4H-SiC (P63mc), Ru on Si's site, 4H polytype, charge +1, spin 1/2, on the hexagonal site of Si, about C1 symmetry, nucleus: Si with 4 C at 1.88 to 1.91 Å, 3.1 Å from the atom with the most spin by r2SCAN on HSE06 geometries (remark: sensitive to the k-mesh) => net spin on the atom (in its Voronoi cell) 0.020 electrons
monoclinic HfO2 (P21/c), In on Hf's site next to N on O's site, charge +3, spin 1/2, on the O site with 3 Hf at a mean 2.08 Å, about C1 symmetry, nucleus: Hf with 7 O at 2.02 to 2.24 Å and 1 N at 2.58 Å, 2.58 Å from the atom with the most spin by HSE => net spin on the atom (in its Voronoi cell) 0.001 electrons, net d spin on the atom (in its PAW sphere) -0.001 electrons